First-principles data

DFT-r2SCAN run on monoclinic SrPt8P2 (C2/m) finished: ε2^inter(0.5 eV) = 78, ε2^inter(0.75 eV) = 50, ε2^inter(1 eV) = 40, ε2^inter(1.25 eV) = 34, ε2^inter(1.5 eV) = 29, ε2^inter(2 eV) = 19
DFT-HSE06 run on monoclinic Nb2WSe6 (C2/m) finished: theoretical E_gap = 0.00 eV
DFT-HSE06 run on monoclinic Sr2UVO6 (P2_1/c) finished: theoretical direct band gap = 3.03 eV
DFT-r2SCAN run on Cu8Zn3 (C2/m) finished: unscreened plasma frequency = 8.79 eV, vF,rms = 11.4 ×10⁵ m/s, ρ·λ = 7.43 ×10⁻¹⁶ Ω m², minimum plasma frequency = 8.11 eV, maximum plasma frequency = 9.41 eV, electrical resistivity times electron mean free path (ρ·λ) for transport along the best axis = 6.66 ×10⁻¹⁶ Ω m²